DFT results

With PBEsol + defect scattering theory, we obtain for NbSi2 (space group P6222) (remark: not checked against measurements; this defect holds the excess only above a site fraction of about 4e-16 at 400 °C) a residual resistivity per at.% excess Nb in the dilute limit, with Nb_Si antisite defects of 58.3 μΩ-cm.